ZrO2 (amorphous), reaction Zr-O + NH3 → Zr-NH2 + H-O of one molecule with one Zr-O bond, transition state for attack at the Zr of one ZrO7 unit, on a typical 2.05 Å bond whose leaving O is shared by 3 Zr at 98° and 140° to it by r2SCAN+rVV10 (remark: a learned potential made the glass; other bonds change too; the attacked bond doesn't fully break) => Bader charge of the attacked Zr 2.65 e, Bader charge of the leaving O -1.35 e, Bader charge of the molecule's N -1.49 e, Bader charge of the transferred H 0.55 e